Task: estimate the B3LYP-D4/C-PCM result for the third intermediate in the aqueous oxidation of the Si-Si bond of Si(SiH3)F2-SiH3 (a cluster model of silicon) by HO2⁻ (1 further explicit water, etchant at 1 mol/L, multistep oxidation; at this point: adduct).
Answer: length of the Si–Si bond to the leaving group 2.369 Å, new Si–O bond length 1.813 Å and angle θ between the newly formed bond and the bond to the leaving group (LG) 86 degrees

Task: estimate the B3LYP-D4/C-PCM result for the first intermediate in the aqueous oxidation of the Si-Si bond of SiF3-SiF3 (a cluster model of silicon) by H2O2 (3 further explicit waters, etchant at 1 mol/L, multistep oxidation; at this point: adduct).
Answer: length of the Si–Si bond to the leaving group 2.315 Å, new Si–O bond length 2.030 Å and angle θ between the newly formed bond and the bond to the leaving group (LG) 89 degrees

Task: estimate the B3LYP-D4/C-PCM result for the intermediate in the aqueous oxidation of the Si-Si bond of SiH(OSiH3)(SiH3)-SiH3 (a cluster model of silicon's native oxide) by H2SO5 (3 further explicit waters, etchant at 1 mol/L, its parts already together, multistep oxidation; at this point: adduct).
Answer: length of the Si–Si bond to the leaving group 2.358 Å

Task: estimate the B3LYP-D4/C-PCM result for the second saddle point on the aqueous F⁻ cleavage path of the Si-Si bond of SiF3-SiH(SiH3)2 (cluster model of silicon) (3 further explicit waters, etchant at 1 mol/L, associative path; at this point: Si-O forms).
Answer: length of the Si–Si bond to the leaving group 2.360 Å, imaginary frequency (absolute value) 68 1/cm, internuclear distance of the nascent Si–O bond 2.654 Å and angle between the incoming and leaving groups at the reaction center 80 degrees

Task: estimate the B3LYP-D4/C-PCM result for the third transition state in the aqueous cleavage of the Si-Si bond of SiF3-SiH3 (a cluster model of silicon) by F⁻ with NH4⁺ (3 further explicit waters, etchant at 1 mol/L, its parts already together, associative path; at this point: Si-Si breaks).
Answer: length of the Si–Si bond to the leaving group 3.712 Å and imaginary frequency (absolute value) 42 1/cm

Q: What does B3LYP-D4/C-PCM give for the second transition state in the aqueous oxidation of the Si-Si bond of Si(OH)F-Si on an edge of a ten-atom cage cut from silicon and capped with H, as on a (100) face (a cluster model of silicon) by H2O2 with F⁻ (3 further explicit waters, etchant at 1 mol/L, its parts already together, multistep oxidation; at this point: Si-O forms, Si-Si breaks, O-O breaks and 3 H transfers)?
A: The length of the Si–Si bond to the leaving group is 2.510 Å and the imaginary frequency (absolute value) is 292 1/cm.